With r²SCAN, we obtain for diffusion of the Te_Si-V_Si complex in 3C-carborundum (space group F-43m, no. 216) (path: the lowest for long-range travel, charge +1) (remark: a rival form or path lies close; it may have changed its form; not checked against measurements) a migration barrier at -2% biaxial strain in the (001) plane in the most favourable orientation of 5.792 eV and a migration barrier at +2% biaxial strain in the (001) plane in the most favourable orientation of 4.962 eV.